Simulation summary

copper diffusing along a symmetric Σ3 (112)[1-10] tilt boundary in FCC iridium | RPBE (remark: the same calculation in r2SCAN missed its lab check) | ΔE<sub>seg</sub> (reference: most stable solute site in bulk Ir, negative = segregation favored): -0.19 eV